DFT results

According to MACE-MPA-0 (machine-learned potential), Pt2Ni3In4 in P3m1 has a Voigt–Reuss–Hill shear modulus of 32.33 GPa, a Young's modulus E in the Hill approximation of 87.48 GPa, an elastic tensor component C11 of 140.1 GPa, an elastic tensor component C12 of 96.08 GPa, an elastic tensor component C13 of 63.07 GPa and an elastic tensor component C33 of 167.8 GPa.

According to PET-MAD-S 1.6 (machine-learned potential), InGa4PAs4 in R3m, #160 has a ΔH_f of -0.42 eV/atom.